Simulation summary

Task: estimate the PBE+D3(BJ) result for As substituting for Se in Cd3ZnSe4 [P-43m] (1 in 16) (remark: doubtful: it includes the strain energy of another functional's geometry).
Answer: ΔE_sub 2.0 eV